First-principles data

Within r2SCAN, monoclinic Y2Ru2Ga2C (C2/m, monoclinic) is found to have an Y 4d contribution to N(EF) in states per eV per Y atom of 0.46, a Ru 4d contribution to N(EF) in states per eV per Ru atom of 0.46, a Ga 4s contribution to N(EF) in states per eV per Ga atom of 0.029, a Ga 4p contribution to N(EF) in states per eV per Ga atom of 0.23 and a C 2p contribution to N(EF) in states per eV per C atom of 0.14. orthorhombic SrPdSn6 (Amm2, orthorhombic) was studied in r2SCAN, where its Sr 4d contribution to N(EF) in states per eV per Sr atom equals 0.35, its Pd 4d contribution to N(EF) in states per eV per Pd atom equals 0.17, its Sn 5s contribution to N(EF) in states per eV per Sn atom equals 0.061 and its Sn 5p contribution to N(EF) in states per eV per Sn atom equals 0.40.